compound & symmetry & case & method & density of electronic states g(E) within roughly 0.4 eV on either side of the Fermi level [states/eV per atom] \\
\hline
TiCoSi & P31m & - & SCAN & 0.625 \\
intermetallic MoRu$_{2}$Co & P4/mmm & point defect $\mathrm{v_{Mo}}^{0}$, supercell of 32 atoms & SCAN & 0.994 \\